HSE06 gives neutral Nb_V in NbV2 (Fd-3m) (24-atom cell) an electronic density of states near the Fermi level (within about 0.4 eV) of 0.902 states/eV per atom.

r2SCAN predicts that a neutral V vacancy (site 1 of 3) in V5W11 (P4/mmm) (32-atom cell) has an electronic density of states near the Fermi level (within about 0.4 eV) of 0.589 states/eV per atom.

HSE06 predicts that TiMnRuAl (F-43m) has an electronic density of states near the Fermi level (within about 0.4 eV) of 0.356 states/eV per atom, a spin polarization around the Fermi energy of 39.98 % and a maximum site-projected spin moment of 4.165 μ_B.

r2SCAN predicts that neutral V_Ir (next to 6 Ir and 6 Ru) in Ru4Ir5 (I4/mmm) (27-atom cell) has an electronic density of states near the Fermi level (within about 0.4 eV) of 0.953 states/eV per atom.

r2SCAN predicts that Sr_Y (14-fold site) in Y5Pd4In (P4/mmm) (1 in 20) has an electronic density of states near the Fermi level (within about 0.4 eV) of 0.580 states/eV per atom.

AM05 gives V9Se8 (P1) an electronic density of states near the Fermi level (within about 0.4 eV) of 0.684 states/eV per atom.

LDA gives Ru4Pt (P6_3/mmc) an electronic density of states near the Fermi level (within about 0.4 eV) of 0.946 states/eV per atom.

HSE06+D3(BJ) gives Cl_Te (site 3 of 4) in Mo3VS4Te4 (Pm) (1 in 8) an electronic density of states near the Fermi level (within about 0.4 eV) of 0.239 states/eV per atom.

HSE03 predicts that Bi_S in Sn3Ge2S2Se8 (P-3m1) (1 in 6) has an electronic density of states near the Fermi level (within about 0.4 eV) of 0.321 states/eV per atom.

optPBE-vdW gives In_Ga in Sc4RhPd2Ga (R-3m) (1 in 4) an electronic density of states near the Fermi level (within about 0.4 eV) of 0.657 states/eV per atom.

r2SCAN gives Si_Al (site 2 of 4) in Mo3Al8 (C2/m) (1 in 24) an electronic density of states near the Fermi level (within about 0.4 eV) of 0.186 states/eV per atom.

r2SCAN+rVV10+SOC predicts that PtNiCu2Al6 (P3m1) (remark: doubtful) has an electronic density of states near the Fermi level (within about 0.4 eV) of 0.186 states/eV per atom.

r2SCAN gives ZrIr5P (P4/mmm) an electronic density of states near the Fermi level (within about 0.4 eV) of 0.525 states/eV per atom.

PBEsol gives neutral V_Ru (next to 6 Al, 6 Ru and 2 Ta) in TaRu6Al5 (Cmmm) (36-atom cell) an electronic density of states near the Fermi level (within about 0.4 eV) of 0.625 states/eV per atom.

HSE06 predicts that Ta_Zr (14-fold site) in Zr9Mo4O3 (P6_3/mmc) (1 in 18) has an electronic density of states near the Fermi level (within about 0.4 eV) of 0.477 states/eV per atom.

BEEF-vdW predicts that neutral Ir_Nb (12-fold site) in Nb4Ru5Ir (P-1) (30-atom cell) has an electronic density of states near the Fermi level (within about 0.4 eV) of 0.725 states/eV per atom.

r2SCAN+SOC gives a neutral Au vacancy (5-fold site) in Ca3Au4Zn7 (P-1) (28-atom cell) an electronic density of states near the Fermi level (within about 0.4 eV) of 0.393 states/eV per atom.

r2SCAN predicts that Br_Se (site 2 of 4) in Ti3Te2Se2 (Pm) (25% Br) has an electronic density of states near the Fermi level (within about 0.4 eV) of 0.680 states/eV per atom.

HSE06 gives Sc4Pt2AgCu (R-3m) an electronic density of states near the Fermi level (within about 0.4 eV) of 0.500 states/eV per atom.

r2SCAN gives Ca9Ag18Cd2Ga16 (I4mm) (close pair) an electronic density of states near the Fermi level (within about 0.4 eV) of 0.466 states/eV per atom.

PBEsol predicts that neutral V_Hf (site 2 of 2) in Hf4ZnC2Sb (P-6m2) (32-atom cell) has an electronic density of states near the Fermi level (within about 0.4 eV) of 0.465 states/eV per atom.

AM05 predicts that neutral Au_Sn (site 2 of 3) in AuCu5Sn3Bi3 (P3m1) (36-atom cell) has an electronic density of states near the Fermi level (within about 0.4 eV) of 0.380 states/eV per atom.

rVV10 predicts that neutral Se_i in Hf3ZrSe6Te2 (P2/m) (24-atom cell) has an electronic density of states near the Fermi level (within about 0.4 eV) of 0.144 states/eV per atom.

r2SCAN+D4 predicts that O_N (site 5 of 5) in Ga4Al2N5As (P3m1) (1 in 15) has an electronic density of states near the Fermi level (within about 0.4 eV) of 0.134 states/eV per atom.